First-principles data

r2SCAN+rVV10 run on palladium tin oxide (Pd2SnO6) (C2/m) finished: shortest Pd–O distance = 2.00 Å, shortest Sn–O distance = 2.07 Å
r²SCAN run on Ta6CN (P-31c) finished: shortest Ta–C distance = 2.15 Å, shortest Ta–N distance = 2.15 Å